Calculated properties

The (0001) surface of rhombohedral Ga8 Mg1 Ni6 [#148] (t$_{film}$ = 9.6 Å) was studied in SevenNet-l3i5 (machine-learned potential), where its surface energy equals 1.03 J/m².